Calculated properties

Ge2Si (space group I4/mmm)
functional: GFN1-xTB (tight binding)
volume: 21.1 A^3/atom